cubic boron monoarsenide, pressure: 12 GPa by r2SCAN meta-GGA -> calculated band gap 1.30 eV [expt.: BAs (zincblende, F-43m) at ambient pressure: band gap = 1.82 eV]